First-principles data

* Hf8C5N3 (space group R-3m), neutral C vacancy (site 1 of 3), 32-atom cell: HSE06 density of electronic states g(E) within roughly 0.4 eV on either side of the Fermi level 0.190 states/eV per atom
* monoclinic Ni6Pt3Cu5 (space group Cm, #8): PBEsol net spin moment 0.22 μB/atom
* Au6Ag5Sn (space group C2/m): HSE12s density of electronic states g(E) within roughly 0.4 eV on either side of the Fermi level 0.236 states/eV per atom
* AgZnGaSe3 (space group P1): HSE06 V/N 24.5 Å³ per atom
* MnRhNiGa (space group F-43m), (110) surface, 8.3 Å film: HSE03 calculated band gap Eg 0.00 eV
* tetragonal Al5WNbTi (space group P4/mmm, #123), Al-site Zn (Zn_Al) (next to 6 Al, 2 Nb, 2 Ti and 2 W), 1 in 20: r2SCAN+SOC substitution energy 0.21 eV
* Sc10Ge4N3 (space group I4/mmm): r²SCAN lattice parameter a 4.313 angstrom, c lattice constant 31.46 angstrom
* hexagonal FeNi3(0001) slab (space group P6_3/mmc, #194), 8.0 Å film: PBEsol density of electronic states g(E) within roughly 0.2 eV on either side of the Fermi level 0.925 states/eV per atom, electron spin polarization in an energy window around EF -63.24 %, highest spin moment of any atom 2.921 μ_B
* hexagonal CdO (space group P6_3mc, #186), neutral missing O atom (v_O) (site 2 of 2), 32-atom cell, O-rich: r²SCAN E_form 2.70 eV
* rhombohedral SnC (space group R-3m, #166), Sn-site Sb (Sb_Sn), 1 in 14: BLYP (remark: doubtful: it includes the strain energy of another functional's geometry) substitution energy 1.11 eV
* tetragonal ZnGdAsO(100) slab (space group P4/nmm, #129), 5.9 Å film: r²SCAN ionization potential 3.63 eV
* trigonal PtSSe (space group P-3m1, #164), neutral missing Se atom (v_Se), 24-atom cell: r2SCAN+D3(BJ) density of electronic states g(E) within roughly 0.4 eV on either side of the Fermi level 0.228 states/eV per atom